Calculated properties

* amorphous InGaZnO4, O atom (bonded to 2 In, 1 Ga and 1 Zn; 2.95 Å from the defect) at interstitial H (charge -1; as H on metal; nearest metals Zn at 1.6 Å, Zn at 1.8 Å, Ga at 2.6 Å, Zn at 2.7 Å and In at 3.2 Å): HSE06 on r2SCAN geometries (remark: such values missed their lab check; a learned potential made the glass; usually not the lowest form at this charge) C_Q (e²qQ/h) of ¹⁷O 2.10 MHz
* amorphous In-Ga-Zn oxide (In:Ga:Zn = 2:2:1), O atom (bonded to 1 In, 2 Ga and 1 Zn at 1.88 to 2.30 Å), defect-free, quenched sample 6: HSE06 on r2SCAN geometries (remark: such values missed their lab check; a learned potential made the glass) C_Q (e²qQ/h) of ¹⁷O 4.77 MHz
* amorphous Ga-Zn oxide (Ga:Zn = 1:5), O atom (bonded to 1 Ga and 2 Zn at 1.79 to 1.91 Å), defect-free, quenched sample 1: LAK on r2SCAN geometries (remark: such values missed their lab check; a learned potential made the glass) C_Q (e²qQ/h) of ¹⁷O 3.27 MHz
* amorphous In-Ga-Zn-O (In:Ga:Zn = 1:3:2), O atom (bonded to 1 In and 3 Zn; 3.03 Å from the defect) at an O vacancy holding two H (charge 0; as two H on metals; the missing O was bonded to 2 In and 1 Ga; nearest metals In at 1.8 Å, Ga at 1.8 Å, In at 2.3 Å, Ga at 3.1 Å and Ga at 3.2 Å): DFT-r2SCAN (remark: such values missed their lab check; a learned potential made the glass) C_Q (e²qQ/h) of ¹⁷O -2.80 MHz, quadrupole asymmetry parameter η 0.25